Calculations on oxygen vacancy point defect in non-crystalline InGaZnO4 (averaged over 6 sites whose O site has 3 In and 1 Ga neighbours, Fermi energy at the CBM, μ taken from ½O2) with HSE06 (remark: a learned potential made the glass; not checked against measurements; some of its traps are shallow in r2SCAN, and may ionise in a larger cell) yield a formation energy in charge state 0 of 3.47 eV.
Calculations on SiH2I adsorbed on Cu(111) with rev-vdW-DF2 (remark: this method missed its lab check) yield a formation energy E_f with respect to gaseous SiH4, HI and H2 of -1.78 eV.
With HISS, we obtain for interstitial O2 in amorphous In-Ga-O (In:Ga = 1:1) (void-adjacent site where it sits as triplet O2 in charge state 0, neither O bonded to a metal, EF at the CBM, relative to O2 gas) (remark: a learned potential made the glass; not checked against measurements, and a related check on crystals missed; without dispersion; one site in one model) a formation energy in charge state 0 of 0.67 eV and a formation energy in charge state -1 of -0.21 eV.
With r2SCAN+rVV10//rev-vdW-DF2, we obtain for adsorbed SiF3 on Mo(110) with preadsorbed Si at 14.3 atoms/nm² (slab cell with a surface area of 1.12 nm²) (remark: the same calculation in rev-vdW-DF2 missed its lab check on clean surfaces) a formation energy E_f with respect to gaseous HF, SiH4 and H2 of -4.69 eV and a shift in adsorption energy vs. the clean surface (positive if weaker) of 0.77 eV.